Simulation summary

## intermetallic TaCu [R-3m, no. 166], (11-20)-oriented surface, film thickness 5.5 Å
PBEsol results
γ_surf: 2.16 J m⁻²

## hcp Al [P63/mmc, no. 194], (10-10)-oriented surface, film thickness 12.3 Å
PBEsol results
γ_surf: 0.95 J m⁻²
experimental value: Al (Fm-3m): mean surface energy = 1.1 J/m² (300 K, approximate)

## strontium zinc antimonide SrZn2Sb2 [P-3m1, no. 164], (10-11)-oriented surface, film thickness 10.4 Å
PBEsol results
γ_surf: 0.62 J m⁻²

## fluorite-type CoSi2 [Fm-3m, no. 225], (111)-oriented surface, film thickness 15.5 Å
PBE results
γ_surf: 1.43 J m⁻²

## AgCoO2 [R-3m], (11-20) surface, 7.1 Å film
LDA results
remark: doubtful: it includes the strain energy of another functional's geometry
γ_surf: 1.82 J m⁻²

## intermetallic CuZn [R-3m, no. 166], (10-10)-oriented surface, film thickness 4.5 Å
SevenNet-l3i5 (machine-learned potential) results
γ_surf: 1.04 J m⁻²

## intermetallic TiTaRu2 [Fm-3m, no. 225], (110)-oriented surface, film thickness 4.4 Å
SevenNet-l3i5 (machine-learned potential) results
γ_surf: 1.86 J m⁻²

## Co3Pd [Imm2], (100) surface, 7.7 Å film
PBEsol results
γ_surf: 2.48 J m⁻²

## 2H-CuAlO2 [P63/mmc], (11-20) surface, 7.1 Å film
LDA results
remark: doubtful: it includes the strain energy of another functional's geometry
γ_surf: 1.68 J m⁻²

## Si3C [P3m1, no. 156], (11-20)-oriented surface, film thickness 8.4 Å
PBEsol results
γ_surf: 0.73 J m⁻²

## hafnium zirconium nitride Hf5ZrN6 [C2/m, no. 12], (100)-oriented surface, film thickness 20.3 Å
MACE-MPA-0 (machine-learned potential) results
γ_surf: 1.41 J m⁻²

## AlGa2N3 [Imm2], (100) surface, 7.9 Å film
PBEsol results
γ_surf: 2.12 J m⁻²